First-principles data

1. amorphous In-Ga-Zn oxide (In:Ga:Zn = 10:1:1), O atom (bonded to 2 In and 1 Ga; to 3 In without the defect; 2.83 Å from the defect) at interstitial H (charge -1; as a hydroxyl; nearest metals In at 2.5 Å, In at 2.8 Å, In at 2.8 Å, Ga at 2.8 Å and Zn at 2.9 Å): DFT-r2SCAN (remark: not checked against measurements; a learned potential made the glass; it may ionize in a larger cell; metals trap two of the electrons, and in HSE06 such forms are almost never as stable as charge +1; includes a lasting rearrangement of the glass; without the cell's charged background, about 0.2 eV higher per unit of positive charge; with the core hole its sign may differ) O 1s binding energy shift without final-state effects, relative to the O average in the defect-free film -0.29 eV, initial-state O 1s core-level binding energy shift relative to the same atom in the defect-free structure 0.28 eV
2. reduced-density amorphous InGaZnO4 (ρ = 5.53 g cm⁻³), O atom (bonded to 3 In and 1 Ga; 3.68 Å from the defect) at interstitial H (charge -1; as a hydroxyl; nearest metals Ga at 2.4 Å, Zn at 2.5 Å, Zn at 2.5 Å, Zn at 2.9 Å and Ga at 3.1 Å): DFT-r2SCAN (remark: not checked against measurements; a learned potential made the glass; it may ionize in a larger cell; metals trap two of the electrons, and in HSE06 such forms are almost never as stable as charge +1; includes a lasting rearrangement of the glass; without the cell's charged background, about 0.2 eV higher per unit of positive charge; with the core hole its sign may differ) O 1s binding energy shift without final-state effects, relative to the O average in the defect-free film -0.10 eV, initial-state O 1s core-level binding energy shift relative to the same atom in the defect-free structure -0.35 eV
3. a-Ga2O3, O atom (bonded to 3 Ga; 3.98 Å from the defect) at an O vacancy holding two H (charge 0; as two H on metals; the missing O was bonded to 4 Ga; nearest metals Ga at 1.8 Å, Ga at 2.1 Å, Ga at 2.2 Å, Ga at 2.3 Å and Ga at 3.2 Å): DFT-r2SCAN (remark: not checked against measurements; a learned potential made the glass; with the core hole its sign may differ) O 1s binding energy shift without final-state effects, relative to the O average in the defect-free film -0.46 eV, initial-state O 1s core-level binding energy shift relative to the same atom in the defect-free structure 0.25 eV
4. amorphous In-Ga-Zn oxide (In:Ga:Zn = 4:1:1), O atom (bonded to 2 In and 1 Ga; 3.53 Å from the defect) at an O vacancy holding one H (charge +1; as H on metal; the missing O was bonded to 1 In and 2 Ga; nearest metals Ga at 1.8 Å, In at 2.3 Å, Ga at 2.7 Å, In at 3.6 Å and In at 3.6 Å): DFT-r2SCAN (remark: not checked against measurements; a learned potential made the glass; without the cell's charged background, about 0.2 eV higher per unit of positive charge; with the core hole its sign may differ) O 1s binding energy shift without final-state effects, relative to the O average in the defect-free film -0.38 eV, initial-state O 1s core-level binding energy shift relative to the same atom in the defect-free structure -0.05 eV
5. a-In-Ga-O (cation ratio In:Ga = 1:5), O atom (bonded to 1 In and 3 Ga; 3.56 Å from the defect) at interstitial H (charge -1; as a hydroxyl; nearest metals Ga at 2.4 Å, Ga at 2.7 Å, In at 2.7 Å, Ga at 2.9 Å and Ga at 3.6 Å): DFT-r2SCAN (remark: not checked against measurements; a learned potential made the glass; metals trap two of the electrons, and in HSE06 such forms are almost never as stable as charge +1; includes a lasting rearrangement of the glass; without the cell's charged background, about 0.2 eV higher per unit of positive charge; with the core hole its sign may differ) O 1s binding energy shift without final-state effects, relative to the O average in the defect-free film -0.45 eV, initial-state O 1s core-level binding energy shift relative to the same atom in the defect-free structure -0.10 eV
6. a-In2O3, O atom (bonded to 4 In; 3.08 Å from the defect) at interstitial H (charge -1; as H on metal; nearest metals In at 1.8 Å, In at 2.2 Å, In at 2.8 Å, In at 3.4 Å and In at 3.5 Å): DFT-r2SCAN (remark: not checked against measurements; a learned potential made the glass; usually not the lowest form at this charge; without the cell's charged background, about 0.2 eV higher per unit of positive charge; with the core hole its sign may differ) O 1s binding energy shift without final-state effects, relative to the O average in the defect-free film 0.21 eV, initial-state O 1s core-level binding energy shift relative to the same atom in the defect-free structure -0.06 eV
7. amorphous oxide with a metal composition of In:Ga:Zn = 2:3:1, O atom (bonded to 3 Ga; 3.17 Å from the defect) at an O vacancy (charge 0; the missing O was bonded to 1 In, 1 Ga and 1 Zn; nearest metals Ga at 1.4 Å, Zn at 2.0 Å, In at 2.0 Å, In at 3.3 Å and Zn at 3.4 Å): DFT-r2SCAN (remark: not checked against measurements; a learned potential made the glass; with the core hole its sign may differ) O 1s binding energy shift without final-state effects, relative to the O average in the defect-free film 0.14 eV, initial-state O 1s core-level binding energy shift relative to the same atom in the defect-free structure 0.19 eV
8. amorphous In-Ga-Zn oxide (In:Ga:Zn = 1:3:2), O atom (bonded to 1 In, 1 Ga and 2 Zn; 3.32 Å from the defect) at interstitial H (charge +1; as a hydroxyl; nearest metals Zn at 2.2 Å, Zn at 2.4 Å, Ga at 2.4 Å, Zn at 2.5 Å and Zn at 2.5 Å): DFT-r2SCAN (remark: not checked against measurements; a learned potential made the glass; without the cell's charged background, about 0.2 eV higher per unit of positive charge; with the core hole its sign may differ) O 1s binding energy shift without final-state effects, relative to the O average in the defect-free film 0.42 eV, initial-state O 1s core-level binding energy shift relative to the same atom in the defect-free structure 0.17 eV
9. a-Ga-Zn-O (cation ratio Ga:Zn = 1:1), O atom (bonded to 2 Ga and 1 Zn; 3.27 Å from the defect) at an O vacancy (charge 0; the missing O was bonded to 2 Ga and 2 Zn; nearest metals Zn at 1.7 Å, Ga at 1.8 Å, Ga at 1.8 Å, Zn at 2.6 Å and Zn at 3.1 Å): DFT-r2SCAN (remark: not checked against measurements; a learned potential made the glass; with the core hole its sign may differ) O 1s binding energy shift without final-state effects, relative to the O average in the defect-free film -0.03 eV, initial-state O 1s core-level binding energy shift relative to the same atom in the defect-free structure -0.11 eV
10. amorphous oxide with a metal composition of In:Ga:Zn = 1:1:2, O atom (bonded to 1 Ga and 2 Zn; 3.71 Å from the defect) at interstitial H (charge -1; as a hydroxyl; nearest metals Ga at 2.3 Å, Zn at 2.4 Å, Zn at 2.5 Å, Zn at 2.5 Å and In at 3.1 Å): DFT-r2SCAN (remark: not checked against measurements; a learned potential made the glass; it may ionize in a larger cell; metals trap two of the electrons, and in HSE06 such forms are almost never as stable as charge +1; without the cell's charged background, about 0.2 eV higher per unit of positive charge; with the core hole its sign may differ) O 1s binding energy shift without final-state effects, relative to the O average in the defect-free film -0.49 eV, initial-state O 1s core-level binding energy shift relative to the same atom in the defect-free structure 0.17 eV
11. amorphous In-Zn oxide (In:Zn = 1:3), O atom (bonded to 1 In and 3 Zn; 3.32 Å from the defect) at an O vacancy (charge +2; the missing O was bonded to 1 In and 3 Zn; nearest metals In at 2.1 Å, Zn at 2.3 Å, Zn at 2.7 Å, Zn at 3.1 Å and Zn at 3.2 Å): DFT-r2SCAN (remark: not checked against measurements; a learned potential made the glass; without the cell's charged background, about 0.2 eV higher per unit of positive charge; with the core hole its sign may differ) O 1s binding energy shift without final-state effects, relative to the O average in the defect-free film 0.34 eV, initial-state O 1s core-level binding energy shift relative to the same atom in the defect-free structure 0.16 eV
12. a-Ga-Zn-O (cation ratio Ga:Zn = 2:1), O atom (bonded to 3 Ga; 2.77 Å from the defect) at an O vacancy holding one H (charge -1; as H on metal; the missing O was bonded to 2 Ga and 1 Zn; nearest metals Ga at 1.3 Å, Ga at 2.0 Å, Zn at 2.1 Å, Ga at 3.1 Å and Ga at 3.3 Å): DFT-r2SCAN (remark: not checked against measurements; a learned potential made the glass; metals trap two of the electrons, and in HSE06 such forms are almost never as stable as charge +1; without the cell's charged background, about 0.2 eV higher per unit of positive charge; with the core hole its sign may differ) O 1s binding energy shift without final-state effects, relative to the O average in the defect-free film 0.45 eV, initial-state O 1s core-level binding energy shift relative to the same atom in the defect-free structure -0.05 eV
13. amorphous In-Ga-Zn oxide (In:Ga:Zn = 1:1:4), O atom (bonded to 1 In, 1 Ga and 1 Zn; 3.54 Å from the defect) at an O vacancy holding one H (charge -1; as H on metal; the missing O was bonded to 1 Ga and 2 Zn; nearest metals Ga at 1.9 Å, Zn at 2.0 Å, Zn at 2.5 Å, Zn at 3.5 Å and Zn at 3.6 Å): DFT-r2SCAN (remark: not checked against measurements; a learned potential made the glass; metals trap two of the electrons, and in HSE06 such forms are almost never as stable as charge +1; includes a lasting rearrangement of the glass; without the cell's charged background, about 0.2 eV higher per unit of positive charge; with the core hole its sign may differ) O 1s binding energy shift without final-state effects, relative to the O average in the defect-free film -0.03 eV, initial-state O 1s core-level binding energy shift relative to the same atom in the defect-free structure 0.17 eV
14. a-Ga-Zn-O (cation ratio Ga:Zn = 1:2), O atom (bonded to 1 Ga and 2 Zn; 3.81 Å from the defect) at an O vacancy (charge +2; the missing O was bonded to 4 Zn; nearest metals Zn at 2.1 Å, Zn at 2.4 Å, Zn at 2.5 Å, Zn at 2.9 Å and Ga at 3.0 Å): DFT-r2SCAN (remark: not checked against measurements; a learned potential made the glass; includes a lasting rearrangement of the glass; without the cell's charged background, about 0.2 eV higher per unit of positive charge; with the core hole its sign may differ) O 1s binding energy shift without final-state effects, relative to the O average in the defect-free film -0.45 eV, initial-state O 1s core-level binding energy shift relative to the same atom in the defect-free structure -0.07 eV
15. amorphous oxide with a metal composition of In:Ga:Zn = 3:1:1, O atom (bonded to 4 In; 3.81 Å from the defect) at an O vacancy (charge +2; the missing O was bonded to 2 In, 1 Ga and 1 Zn; nearest metals Zn at 2.1 Å, In at 2.4 Å, Ga at 2.5 Å, In at 2.7 Å and Zn at 3.3 Å): DFT-r2SCAN (remark: not checked against measurements; a learned potential made the glass; includes a lasting rearrangement of the glass; without the cell's charged background, about 0.2 eV higher per unit of positive charge; with the core hole its sign may differ) O 1s binding energy shift without final-state effects, relative to the O average in the defect-free film 0.32 eV, initial-state O 1s core-level binding energy shift relative to the same atom in the defect-free structure 0.07 eV
16. amorphous oxide with a metal composition of In:Ga:Zn = 5:1:3, O atom (bonded to 4 In; 3.64 Å from the defect) at an O vacancy holding one H (charge +1; as H on metal; the missing O was bonded to 2 In and 2 Zn; nearest metals Zn at 1.7 Å, In at 2.5 Å, In at 2.7 Å, Zn at 2.8 Å and Ga at 3.1 Å): DFT-r2SCAN (remark: not checked against measurements; a learned potential made the glass; includes a lasting rearrangement of the glass; without the cell's charged background, about 0.2 eV higher per unit of positive charge; with the core hole its sign may differ) O 1s binding energy shift without final-state effects, relative to the O average in the defect-free film 0.22 eV, initial-state O 1s core-level binding energy shift relative to the same atom in the defect-free structure 0.24 eV
17. amorphous oxide with a metal composition of In:Ga:Zn = 3:2:1, O atom (of a hydroxyl; neighbours Ga at 1.92 Å (which has 5 O), In at 2.26 Å (6 O), In at 2.54 Å (6 O); H at 1.028 Å; 1.03 Å from the defect) at interstitial H (charge -1; as a hydroxyl; nearest metals Ga at 2.3 Å, Zn at 2.5 Å, Ga at 2.6 Å, In at 2.8 Å and In at 2.8 Å): DFT-r2SCAN (remark: not checked against measurements; a learned potential made the glass; metals trap two of the electrons, and in HSE06 such forms are almost never as stable as charge +1; includes a lasting rearrangement of the glass; without the cell's charged background, about 0.2 eV higher per unit of positive charge; with the core hole its sign may differ) O 1s binding energy shift without final-state effects, relative to the O average in the defect-free film 0.79 eV, initial-state O 1s core-level binding energy shift relative to the same atom in the defect-free structure 0.39 eV
18. amorphous oxide with a metal composition of In:Ga:Zn = 3:1:2, O atom (bonded to 1 Ga and 2 Zn; 2.62 Å from the defect) at interstitial H (charge -1; as H on metal; nearest metals Zn at 1.7 Å, In at 2.0 Å, Ga at 2.9 Å, Zn at 2.9 Å and Zn at 3.2 Å): DFT-r2SCAN (remark: not checked against measurements; a learned potential made the glass; usually not the lowest form at this charge; without the cell's charged background, about 0.2 eV higher per unit of positive charge; with the core hole its sign may differ) O 1s binding energy shift without final-state effects, relative to the O average in the defect-free film 0.13 eV, initial-state O 1s core-level binding energy shift relative to the same atom in the defect-free structure 0.01 eV
19. amorphous oxide with a metal composition of In:Ga:Zn = 1:2:1, O atom (bonded to 2 In, 1 Ga and 1 Zn; 3.16 Å from the defect) at interstitial H (charge -1; as H on metal; nearest metals Zn at 1.7 Å, Ga at 1.9 Å, Ga at 2.5 Å, Ga at 2.8 Å and Zn at 3.1 Å): DFT-r2SCAN (remark: not checked against measurements; a learned potential made the glass; usually not the lowest form at this charge; includes a lasting rearrangement of the glass; without the cell's charged background, about 0.2 eV higher per unit of positive charge; with the core hole its sign may differ) O 1s binding energy shift without final-state effects, relative to the O average in the defect-free film 0.27 eV, initial-state O 1s core-level binding energy shift relative to the same atom in the defect-free structure -0.03 eV
20. amorphous oxide with a metal composition of In:Ga:Zn = 2:1:1, O atom (bonded to 2 In, 1 Ga and 1 Zn; 3.95 Å from the defect) at interstitial H (charge -1; as a hydroxyl; nearest metals Zn at 2.4 Å, Ga at 2.9 Å, In at 2.9 Å, In at 2.9 Å and In at 3.0 Å): DFT-r2SCAN (remark: not checked against measurements; a learned potential made the glass; it may ionize in a larger cell; metals trap two of the electrons, and in HSE06 such forms are almost never as stable as charge +1; without the cell's charged background, about 0.2 eV higher per unit of positive charge; with the core hole its sign may differ) O 1s binding energy shift without final-state effects, relative to the O average in the defect-free film -0.11 eV, initial-state O 1s core-level binding energy shift relative to the same atom in the defect-free structure -0.07 eV
21. amorphous oxide with a metal composition of In:Ga:Zn = 2:1:2, O atom (bonded to 3 In; 3.03 Å from the defect) at an O vacancy (charge +2; the missing O was bonded to 2 In and 1 Zn; nearest metals In at 2.1 Å, In at 2.4 Å, Zn at 2.7 Å, Ga at 3.1 Å and Zn at 3.4 Å): DFT-r2SCAN (remark: not checked against measurements; a learned potential made the glass; without the cell's charged background, about 0.2 eV higher per unit of positive charge; with the core hole its sign may differ) O 1s binding energy shift without final-state effects, relative to the O average in the defect-free film 0.12 eV, initial-state O 1s core-level binding energy shift relative to the same atom in the defect-free structure 0.50 eV
22. amorphous oxide with a metal composition of In:Ga:Zn = 2:2:1, O atom (bonded to 2 In and 1 Ga; 3.90 Å from the defect) at interstitial H (charge -1; as H on metal; nearest metals Ga at 1.6 Å, In at 1.9 Å, Ga at 2.7 Å, Zn at 3.1 Å and Ga at 3.2 Å): DFT-r2SCAN (remark: not checked against measurements; a learned potential made the glass; usually not the lowest form at this charge; without the cell's charged background, about 0.2 eV higher per unit of positive charge; with the core hole its sign may differ) O 1s binding energy shift without final-state effects, relative to the O average in the defect-free film -0.32 eV, initial-state O 1s core-level binding energy shift relative to the same atom in the defect-free structure -0.17 eV
23. a-In-Ga-O (cation ratio In:Ga = 3:1), O atom (of a hydroxyl; neighbours In at 2.15 Å (which has 5 O), In at 2.19 Å (5 O); H at 0.982 Å; 0.98 Å from the defect) at interstitial H (charge -1; as a hydroxyl; nearest metals In at 2.7 Å, In at 2.7 Å, In at 2.7 Å, Ga at 2.8 Å and In at 3.2 Å): DFT-r2SCAN (remark: not checked against measurements; a learned potential made the glass; metals trap two of the electrons, and in HSE06 such forms are almost never as stable as charge +1; includes a lasting rearrangement of the glass; without the cell's charged background, about 0.2 eV higher per unit of positive charge; with the core hole its sign may differ) O 1s binding energy shift without final-state effects, relative to the O average in the defect-free film 0.74 eV, initial-state O 1s core-level binding energy shift relative to the same atom in the defect-free structure 0.28 eV
24. a-In-Zn-O (cation ratio In:Zn = 1:2), O atom (bonded to 3 Zn; to 1 In and 3 Zn without the defect; 2.94 Å from the defect) at an O vacancy holding one H (charge +1; as H on metal; the missing O was bonded to 1 In and 2 Zn; nearest metals Zn at 1.9 Å, In at 2.0 Å, Zn at 2.0 Å, In at 3.2 Å and Zn at 3.3 Å): DFT-r2SCAN (remark: not checked against measurements; a learned potential made the glass; without the cell's charged background, about 0.2 eV higher per unit of positive charge; with the core hole its sign may differ) O 1s binding energy shift without final-state effects, relative to the O average in the defect-free film -0.43 eV, initial-state O 1s core-level binding energy shift relative to the same atom in the defect-free structure 0.12 eV
25. a-In-Zn-O (cation ratio In:Zn = 1:5), O atom (bonded to 4 Zn; 2.08 Å from the defect) at interstitial H (charge +1; as a hydroxyl; nearest metals Zn at 2.4 Å, Zn at 2.5 Å, Zn at 2.6 Å, Zn at 2.6 Å and Zn at 2.7 Å): DFT-r2SCAN (remark: not checked against measurements; a learned potential made the glass; includes a lasting rearrangement of the glass; without the cell's charged background, about 0.2 eV higher per unit of positive charge; with the core hole its sign may differ) O 1s binding energy shift without final-state effects, relative to the O average in the defect-free film -0.05 eV, initial-state O 1s core-level binding energy shift relative to the same atom in the defect-free structure 0.14 eV